DFT results

Crystal & Symmetry & Method & Bulk modulus [GPa] \\
\hline
Sr4GaSi3 & Pmm2, no. 25 & PBEsol & 43 \\